{"formula": "Sb₃GaSe₄Te₂", "case": "two-dimensional structure", "xc": "WC", "remark": "doubtful", "electron affinity (EA) [eV]": 4.72}
{"formula": "orthorhombic ordered Zr₀.₂₅Ti₀.₇₅O₂", "sg": "Cmmm, no. 65", "case": "+3% shear strain between [100] and [010]", "xc": "rigid-ion Morse (force field)", "remark": "without LO-TO splitting", "top zone-centre optical mode [cm^-1]": 918}
{"formula": "Li2ClBr", "sg": "R-3m", "case": "+2.25% shear strain between [1-100] and [0001]", "xc": "GW (G0W0 from PBE)", "calculated band gap [eV]": 7.34}
{"formula": "rhombohedral Zr₃CN", "sg": "R3̄, no. 148", "case": "-3% biaxial strain in the (0001) plane", "xc": "PW91", "electronic density of states near the Fermi level (within about 0.2 eV) [states/eV per atom]": 0.677}
{"formula": "orthorhombic Sr₂SBr₂", "sg": "Ibam, no. 72", "xc": "MACE-MPA-0 (machine-learned potential)", "V/N [Å3/atom]": 36.8}
{"formula": "trigonal HfTe₂", "sg": "P3̄m1, no. 164", "xc": "LDA", "remark": "without LO-TO splitting", "top zone-centre optical mode [cm^-1]": 186}
{"formula": "Ruddlesden–Popper Ti₂Sr₃O₇", "sg": "I4/mmm, no. 139", "case": "+2% biaxial strain in the (001) plane", "xc": "PBE", "εzz (z normal to the (001) plane) [%]": -1.312}
{"formula": "ScAlN2", "sg": "R3m", "case": "+1.5% biaxial strain in the (10-10) plane", "xc": "PBEsol", "calculated band gap [eV]": 2.86}